DFT results

orthorhombic Ag3Zn4 (space group Immm, no. 71)
functional: r²SCAN
imaginary part of the dielectric constant due to interband transitions at 3 eV: 8.9
imaginary part of the dielectric constant due to interband transitions at 5 eV: 2.9

monoclinic F5SbV (space group C2/c, no. 15)
functional: r2SCAN+U
magnitude of the spin contribution to the vanadium magnetic moment in the presence of SOC: 2.24 μ_B

tetragonal Co2RuTa (space group P4/mmm, no. 123)
functional: r²SCAN
imaginary part of the dielectric constant due to interband transitions at 3 eV: 25
imaginary part of the dielectric constant due to interband transitions at 5 eV: 11

hexagonal LaPt4Zn (space group P-6m2, no. 187)
functional: r²SCAN
shear modulus: 51.4 GPa
E-modulus: 140 GPa
Poisson's ratio ν: 0.36
calculated density: 14.8 g cm⁻³
incompressibility K: 172 GPa
elastic anisotropy (universal index): 0.99

monoclinic Ba2BiCdP (space group P2_1/m, no. 11)
functional: r2SCAN+rVV10
Cd-site Vzz: 22.5 ×10²¹ V/m²
asymmetry parameter η of the Cd EFG tensor: 0.58
Bi-site Vzz: -27.7 ×10²¹ V/m²
asymmetry parameter η of the Bi EFG tensor: 0.46
Bi quadrupolar coupling magnitude: 282 MHz
frequency of the uppermost Bi NQR line: 46.3 MHz

monoclinic Ge5Te6 (space group C2/m, no. 12)
functional: HSE
calculated band gap: 0.0 eV

Fr2KZnF6 (space group Fm-3m)
functional: r²SCAN
volume-specific absorption cross-section σ_abs/V of a small sphere in H₂O (400–700 nm): 10 μm²/μm³
volume-specific absorption cross-section σ_abs/V of a small sphere in H₂O (700–1350 nm): 2.4 μm²/μm³

hexagonal AuPSr (space group P-6m2, no. 187)
functional: r²SCAN
N(EF) with SOC: 0.11 per eV per atom

rhombohedral CaIr2O12Sr7 (space group R32, no. 155)
functional: r²SCAN
in-plane (ab) electron effective mass: 4.2 m0
me*[001]: 8.8 m0

rhombohedral Cr2GeMnS6 (space group R3, no. 146)
functional: r²SCAN
B/G: 1.78
longitudinal sound velocity vL: 6.36 km s⁻¹
sound velocity vT (shear mode): 3.60 km s⁻¹
average speed of sound: 4.01 km s⁻¹
Debye temperature θD: 458 K
minimum lattice thermal conductivity: 1.1 W/mK

MgCdSi2P4 (space group I-4)
functional: r2SCAN shifted to the HSE06 gap
calculated excess of the optical onset over the energy gap: 0.55 eV
direct absorption edge (α = 10 μm⁻¹): 3.23 eV
α_direct at λ = 589 nm: 0.00 per μm
ideal solar cell efficiency η (thickness L = 0.5 μm, direct absorption): 8.3 %

orthorhombic CdF11Np2 (space group Ibam, no. 72), 237Np Mössbauer effect
functional: r²SCAN
neptunium isomer shift referenced to NpAl2: -23 mm/s